First-principles data

DFT (PBEsol) gives lead zirconium oxide (space group #221) (on the lattice of PbTiO3) an electron band mass of 0.24 m_0.

DFT (PBEsol) predicts that Sr2BN2Br (space group R-3m) has an ε(0) of 7.8.

MACE-MPA-0 (machine-learned potential) predicts that GeBi2S2Te2 (space group I-4m2) has a ΔHf of -0.08 eV per atom.

MACE-MPA-0 (machine-learned potential) predicts that Sr2NbSnO6 (space group P4/m) (remark: without LO-TO splitting) has a highest optical phonon frequency at Γ of 553 1/cm.

DFT (PBE) predicts that Li4NbO4 (space group #87) has a cell volume per atom of 11.1 Å³/atom.

DFT (PBEsol) gives Sb2Ga2P3Cl3 (space group #25) a cell volume per atom of 22.6 Å³/atom.

rVV10 predicts that Ge2InSbTe5 (space group P3m1) (+3% uniaxial strain along [1-100]) has a unit-cell parameter a of 4.405 angstrom, a c-axis length of 17.36 angstrom, a D_calc of 5.915 g cm⁻³, an average nearest-neighbor distance of 2.962 angstrom, a shortest Sb–X distance (X in the first shell) of 3.040 angstrom and a longest center-to-vertex distance in the Sb coordination polyhedron of 3.243 angstrom. Experimentally, unstrained Ge2InSbTe5 (trigonal, P-3m1) has a density of 6.4356 g/cm³ (X-ray density from lattice parameters).

HSE06@PBE predicts that Cd6SSe2Te3 (space group #8) (-0.75% biaxial strain in the (001) plane) has a calculated min. direct gap of 0.944 eV.